{"compound": "gaseous In(NMe2)2", "method": "PBE0-D3(BJ)", "dipole moment [D]": 0.01, "HOMO energy [eV]": -5.43, "calculated HOMO-LUMO gap [eV]": 2.42, "zero-point energy [kJ/mol]": 422.8, "standard entropy at 298 K [J/(mol K)]": 440, "harmonic wavenumber of the strongest infrared band [cm-1]": 2954}
{"compound": "gaseous GaC12H25N2, the monomer of Ga2(C8H15N2)2(Et)4 (C8H15N2 has SMILES CCC(C)N=C1CCC[N-]1)", "system": "from the crystal with space group P21/c, 2 formula units per primitive cell, hypothetical packing copied from the Al analogue", "method": "rev-vdW-DF2", "dipole moment [D]": 2.23, "lowest harmonic wavenumber [cm-1]": 38}